Computed values

The (0001) surface of WNiP2 [P63/mmc] was studied in r2SCAN (remark: on (0001), nearest to Ni, at a higher saddle than the lowest, with the bond at 1.41 Å), where its transition-state energy E$_{TS}$ for dissociative adsorption of H$_{2}$S (r²SCAN) equals -1.058 eV.